Calculated properties

According to rev-vdW-DF2//r2SCAN+rVV10, the reaction O-Zr(NMe2)3* + NH2 → O-Zr(NMe2)2(NMeCH2)* + NH3 (hydrogen abstraction by a radical; following O-H* + Zr(NMe2)4 → O-Zr(NMe2)3* + HNMe2; the grafted Zr is bonded to one O and one OH of the surface) on SiO2(101) surface (α-cristobalite) bearing 4.9 OH/nm² as single silanols (surface cell area 1.63 nm²) (remark: not checked against measurements; a lower path may exist; depends on whether the radical takes a hydrogen bond; the starting surface has a lower form) has a transition-state energy relative to the adsorbed state of -0.06 eV, a transition state energy with respect to the isolated reactants of -0.27 eV, an activation energy of the reverse reaction starting from the adsorbed products of 0.99 eV and an effective energy barrier including the desorption step (largest climb from any state to any later state) of 0.13 eV.